Calculated properties

At the rev-vdW-DF2//r2SCAN+rVV10 level, a full inhibitor layer of pyrrole (bound by pyrrole → C4H4N* + ½ H2) on clean copper (111) surface (1.48 nm² cell, 4.0 molecules per nm²) (remark: r2SCAN+rVV10 missed its lab check on layers' densities and losses; the full layer is unfavourable at 200 °C and 100 Pa) shows a mean per-molecule reaction energy (ΔE) of -0.08 eV and a reaction energy for re-adsorption of the most weakly bound molecule of 0.03 eV. At the optB88-vdW//r2SCAN+rVV10 level, a full inhibitor layer of dichlorodimethylsilane (bound by SiMe2Cl2 + H* → SiC2H6Cl* + HCl) on amorphous Al2O3 with 7.2 OH per nm² (1.11 nm² cell, 3.6 molecules per nm²) (remark: r2SCAN+rVV10 missed its lab check on layers' densities and losses; one patch of a glass that a learned potential made; the slab has a lower form) shows a mean per-molecule reaction energy (ΔE) of -0.56 eV and a reaction energy for re-adsorption of the most weakly bound molecule of -0.11 eV. According to ωB97M-V//r2SCAN+rVV10, a full inhibitor layer of (dimethylamino)trimethylsilane (bound by SiMe3(NMe2) + H* → SiC3H9* + C2H7N) on hydroxylated m-ZrO₂(1̄11), bridging OH coverage 4.5 nm⁻² (1.33 nm² cell, 3.0 molecules per nm²) (remark: r2SCAN+rVV10 missed its lab check on layers' densities and losses) has a mean per-molecule reaction energy (ΔE) of -1.10 eV and a reaction energy for re-adsorption of the most weakly bound molecule of -1.06 eV. At the rev-vdW-DF2//r2SCAN+rVV10 level, a full inhibitor layer of ethanol (bound by EtOH → C2H5O* + H*, opening a bond of the surface) on Si(100)-(2×1):H with one H per dimer atom (1.18 nm² cell, 3.4 molecules per nm²) (remark: r2SCAN+rVV10 missed its lab check on layers' densities and losses; this layer may not form) shows a mean per-molecule reaction energy (ΔE) of -0.72 eV and a reaction energy for re-adsorption of the most weakly bound molecule of -0.51 eV. At the rev-vdW-DF2//r2SCAN+rVV10 level, a full inhibitor layer of 3-hexyne (bound by hexyne → C6H9* + ½ H2) on clean ruthenium (0001) surface (1.57 nm² cell, 3.2 molecules per nm²) (remark: r2SCAN+rVV10 missed its lab check on layers' densities and losses) shows a mean per-molecule reaction energy (ΔE) of -2.43 eV and a reaction energy for re-adsorption of the most weakly bound molecule of -1.17 eV. According to HSE06-D3(BJ)//r2SCAN+rVV10, a full inhibitor layer of trichloro(propyl)silane (bound by Si(nPr)Cl3 + H* → SiC3H7Cl2* + HCl) on a-Si₃N₄ surface bearing 4.3 NH₂ groups and 4.3 NH groups per nm² (1.16 nm² cell, 2.6 molecules per nm²) (remark: r2SCAN+rVV10 missed its lab check on layers' densities and losses; one patch of a glass that a learned potential made; sensitive to the site; the slab has a lower form) has a mean per-molecule reaction energy (ΔE) of -0.44 eV and a reaction energy for re-adsorption of the most weakly bound molecule of -0.24 eV. At the r2SCAN+rVV10 level, a full inhibitor layer of phenol (bound by phenol + OH* → C6H5O* + H2O) on amorphous SiO₂ with 4.1 OH/nm² (1.45 nm² cell, 4.1 molecules per nm²) (remark: this method missed its lab check on layers' densities and losses; one patch of a glass that a learned potential made; the slab has a lower form; this layer may not form) shows a mean per-molecule reaction energy (ΔE) of -0.08 eV and a reaction energy for re-adsorption of the most weakly bound molecule of 0.23 eV. According to optB88-vdW//r2SCAN+rVV10, a full inhibitor layer of aniline (bound by aniline + OH* → C6H6N* + H2O) on amorphous HfO₂ with 6.7 OH/nm² (1.19 nm² cell, 4.2 molecules per nm²) (remark: r2SCAN+rVV10 missed its lab check on layers' densities and losses; one patch of a glass that a learned potential made; the full layer is unfavourable at 200 °C and 100 Pa) has a mean per-molecule reaction energy (ΔE) of 0.26 eV and a reaction energy for re-adsorption of the most weakly bound molecule of 0.55 eV. At the RPBE//r2SCAN+rVV10 level, a full inhibitor layer of ethanol (bound by EtOH → C2H5O* + ½ H2) on clean tungsten (110) surface (1.48 nm² cell, 6.7 molecules per nm²) (remark: r2SCAN+rVV10 missed its lab check on layers' densities and losses) shows a mean per-molecule reaction energy (ΔE) of -0.23 eV and a reaction energy for re-adsorption of the most weakly bound molecule of 0.70 eV. At the r2SCAN+rVV10 level, a full inhibitor layer of diethyl sulfide (bound by Et2S → C2H5S* + C2H5*) on clean TiN(100) (1.78 nm² cell, 2.2 molecules per nm²) (remark: this method missed its lab check on layers' densities and losses) shows a mean per-molecule reaction energy (ΔE) of -1.53 eV and a reaction energy for re-adsorption of the most weakly bound molecule of -1.45 eV. According to optB88-vdW//r2SCAN+rVV10, a full inhibitor layer of HCOOH (bound by HCOOH → CHO2* + ½ H2) on clean molybdenum (110) surface (1.54 nm² cell, 7.2 molecules per nm²) (remark: r2SCAN+rVV10 missed its lab check on layers' densities and losses; the full layer is bonded otherwise than a lone molecule) has a mean per-molecule reaction energy (ΔE) of -2.16 eV and a reaction energy for re-adsorption of the most weakly bound molecule of -2.11 eV. At the r2SCAN+rVV10 level, a full inhibitor layer of butanethiol (bound by BuSH → C4H9S* + ½ H2) on clean platinum (111) surface (1.67 nm² cell, 5.4 molecules per nm²) (remark: this method missed its lab check on layers' densities and losses) shows a mean per-molecule reaction energy (ΔE) of -1.69 eV and a reaction energy for re-adsorption of the most weakly bound molecule of -1.17 eV. At the rev-vdW-DF2//r2SCAN+rVV10 level, a full inhibitor layer of aniline (bound by aniline → C6H6N* + ½ H2) on bare WC(0001), ending in W (0.88 nm² cell, 3.4 molecules per nm²) (remark: r2SCAN+rVV10 missed its lab check on layers' densities and losses; another form of the layer is likelier) shows a mean per-molecule reaction energy (ΔE) of -1.41 eV and a reaction energy for re-adsorption of the most weakly bound molecule of -0.99 eV. According to optB88-vdW//r2SCAN+rVV10, a full inhibitor layer of pyridine (bound by pyridine → pyridine*) on w-CoO(0001) with a bridging OH density of 5.7 × 10¹⁴ cm⁻² (Co native oxide model) (1.40 nm² cell, 2.8 molecules per nm²) (remark: r2SCAN+rVV10 missed its lab check on layers' densities and losses; this layer may not form; this method nearly closes the oxide's gap) has a mean per-molecule reaction energy (ΔE) of -1.30 eV. According to ωB97M-V//r2SCAN+rVV10, a full inhibitor layer of pyridine (bound by pyridine + H* → C5H6N*) on amorphous TiO₂ with 4.1 OH/nm² (1.46 nm² cell, 1.4 molecules per nm²) (remark: r2SCAN+rVV10 missed its lab check on layers' densities and losses; one more molecule would fit; one patch of a glass that a learned potential made) has a mean per-molecule reaction energy (ΔE) of -1.25 eV and a reaction energy for re-adsorption of the most weakly bound molecule of -1.05 eV. According to ωB97M-V//r2SCAN+rVV10, a full inhibitor layer of acetylacetone (enol) (bound by Hacac + OH* → C5H7O2* + H2O) on amorphous Ta₂O₅ with 4.7 OH/nm² (1.27 nm² cell, 3.1 molecules per nm²) (remark: r2SCAN+rVV10 missed its lab check on layers' densities and losses; one patch of a glass that a learned potential made; the slab has a lower form) has a mean per-molecule reaction energy (ΔE) of -0.52 eV and a reaction energy for re-adsorption of the most weakly bound molecule of -0.13 eV. At the r2SCAN+rVV10 level, a full inhibitor layer of trimethoxy(propyl)silane (bound by Si(nPr)(OMe)3 + H* → SiC5H13O2* + CH4O) on Cu2O(100) with 5.6 bridging OH per nm² (a model of copper's native oxide) (1.43 nm² cell, 2.1 molecules per nm²) (remark: this method missed its lab check on layers' densities and losses; this layer may not form) shows a mean per-molecule reaction energy (ΔE) of -0.85 eV and a reaction energy for re-adsorption of the most weakly bound molecule of -0.67 eV. According to ωB97M-V//r2SCAN+rVV10, a full inhibitor layer of bis(dimethylamino)dimethylsilane (bound by SiMe2(NMe2)2 + 2 H* → SiC4H13N* + C2H7N) on amorphous WO3 with 4.1 OH per nm² (a model of tungsten's native oxide) (1.46 nm² cell, 2.0 molecules per nm²) (remark: r2SCAN+rVV10 missed its lab check on layers' densities and losses; one patch of a glass that a learned potential made; the first product reacted further) has a mean per-molecule reaction energy (ΔE) of -1.43 eV and a reaction energy for re-adsorption of the most weakly bound molecule of -0.95 eV.